Computed values

Al3AsP2 (Cc) / MACE-MPA-0 (machine-learned potential) / bulk modulus 94 GPa
Sr5AgZn4 (P4/mmm) / DFT-PBEsol / bulk modulus 30 GPa
W4Mn (I4/m) / SevenNet-0 (machine-learned potential) / bulk modulus 296 GPa
Sr2SCl2 (C2/m) / PET-OMat-S+D3(BJ) (machine-learned potential) / bulk modulus 24 GPa
BaSr2Fe2SnO9 (P-3m1) / DFT (r2SCAN) / bulk modulus 164 GPa
Cu2InGaSe4 (I-4) / DFT (r2SCAN) / bulk modulus 27 GPa
CaPdCuGa2 (I-4m2) / DFT-PBEsol / bulk modulus 77 GPa
VMoGe4 (Cmme) / hybrid DFT (HSE06) / bulk modulus 172 GPa
Mg6SSe5 (C2/m) / PET-OMat-S (machine-learned potential) / bulk modulus 65 GPa
Al4Sb3P (P-43m) / PET-MAD-S 1.6 (machine-learned potential) / bulk modulus 56 GPa
FeCo4Pd6Cu (Pmm2) / MACE-MPA-0 (machine-learned potential) / bulk modulus 173 GPa
Zn12Sb5As3O24 (P1) / DFT (r2SCAN) / bulk modulus 31 GPa